{"compound": "monoclinic YLu3O8", "space_group": "Cm", "method": "HSE06", "calculated band gap [eV]": 5.90}
{"compound": "rhombohedral KMg4Sb3", "space_group": "R-3m", "system": "(0001) biaxial strain, ε_∥ = +3%, ε_⊥ = 0", "method": "mTASK", "calculated smallest direct gap [eV]": 2.052}